With HSE06, we obtain for a neutral Cu-site vacancy (next to 12 Au) in Cu<sub>3</sub>Au<sub>8</sub> (C2/m) (33-atom cell, Cu-rich) (remark: doubtful: it includes the strain energy of another functional's geometry) an E<sub>f</sub> of 0.68 eV.
Calculations on the neutral B interstitial in In<sub>3</sub>Au<sub>3</sub>Sr (Pmmn) (28-atom cell) with r²SCAN yield an electronic density of states near the Fermi level (within about 0.4 eV) of 0.327 states/eV per atom.
Calculations on the neutral B interstitial in Sc<sub>2</sub>GeSe (R-3m) (28-atom cell) with TM yield an electronic density of states near the Fermi level (within about 0.4 eV) of 0.279 states/eV per atom.
Calculations on the (001) surface of Al<sub>12</sub>Ni (Im-3) (7.5 Å film) with r2SCAN+rVV10 yield a surface formation energy of 1.15 J/m².